Calculations on Al on Si's site next to interstitial F in 4H-SiC (space group P63mc) (4H polytype, charge -1, spin 1/2, on the hexagonal site of Si, about C1 symmetry, nucleus: F with 1 Al at 1.77 Å and 1 Si at 1.83 Å, part of the defect, 2.21 Å from the atom with the most spin) with HSE06 (remark: this charge is never the stable one; in a test radical the isotropic part was over 25% off the all-electron value) yield a smallest-magnitude principal value of the ¹⁹F hyperfine tensor of 67.7 MHz, an intermediate-magnitude principal value of the ¹⁹F hyperfine tensor of 68.0 MHz, a principal value of A(¹⁹F) with the largest magnitude of 447 MHz and a core-polarization contribution to the isotropic ¹⁹F hyperfine constant of -85.7 MHz. With r2SCAN+rVV10//rev-vdW-DF2, we obtain for CO-precovered Ir(111) (7.8 CO per nm²) with adsorbed HCO (lateral cell area: 1.03 nm²) (remark: the same calculation in rev-vdW-DF2 missed its lab check on clean surfaces; the layer rearranges into a higher form than its reference, and a lower one may exist) a formation energy referenced to gas-phase CH4, H2O and H2 of 1.49 eV and a change in adsorption energy relative to the clean surface (positive = weaker binding) of 0.30 eV.